Computed values

According to the Boltzmann equation for a metal (on r²SCAN's electron-phonon coupling, with PBEsol's spin-orbit correction), BaTa7O9 in No. 123 has a mean free path of electrons at 300 K in r2SCAN, with any correction for spin-orbit coupling of 8.4 nm, a phonon-limited resistivity at 300 K of 40.89 μΩ cm, a resistivity at 300 K of a square wire 8 nm wide in r2SCAN, with any correction for spin-orbit coupling of 53.4 μΩ cm, a Drude lifetime of the electrons at 300 K in r2SCAN, with any correction for spin-orbit coupling of 15.3 fs, a ratio of the highest to the lowest resistivity by direction in r2SCAN, with any correction for spin-orbit coupling of 10.06 and a phonon-limited resistivity at 300 K along the best direction in r2SCAN, with any correction for spin-orbit coupling of 28.62 μΩ cm.
According to phonons alone in r²SCAN, at 300 K, Sc5GeSe5 in No. 12 has a mean free path of electrons at 300 K in r2SCAN, with any correction for spin-orbit coupling of 12.2 nm and a phonon-limited resistivity at 300 K in r2SCAN, with any correction for spin-orbit coupling of 28.40 μΩ cm.
According to the Boltzmann equation for a metal (on r²SCAN's electron-phonon coupling, with PBEsol's spin-orbit correction), RuSn2 in I4/mcm has a mean free path of electrons at 300 K in r2SCAN, with any correction for spin-orbit coupling of 5.6 nm, a phonon-limited resistivity at 300 K of 21.68 μΩ cm, a resistivity at 300 K of a square wire 8 nm wide in r2SCAN, with any correction for spin-orbit coupling of 32.7 μΩ cm, a Drude lifetime of the electrons at 300 K in r2SCAN, with any correction for spin-orbit coupling of 7.8 fs, a ratio of the highest to the lowest resistivity by direction in r2SCAN, with any correction for spin-orbit coupling of 1.87 and a phonon-limited resistivity at 300 K along the best direction in r2SCAN, with any correction for spin-orbit coupling of 18.31 μΩ cm.
According to the Boltzmann equation for a metal (on r²SCAN's electron-phonon coupling, with PBEsol's spin-orbit correction), NaAuGe in No. 44 has a mean free path of electrons at 300 K in r2SCAN, with any correction for spin-orbit coupling of 10.3 nm, a phonon-limited resistivity at 300 K in r2SCAN, with any correction for spin-orbit coupling of 19.84 μΩ cm, a resistivity at 300 K of a square wire 8 nm wide in r2SCAN, with any correction for spin-orbit coupling of 26.3 μΩ cm, a Drude lifetime of the electrons at 300 K of 11.6 fs, a ratio of the highest to the lowest resistivity by direction in r2SCAN, with any correction for spin-orbit coupling of 3.66 and a phonon-limited resistivity at 300 K along the best direction in r2SCAN, with any correction for spin-orbit coupling of 12.77 μΩ cm.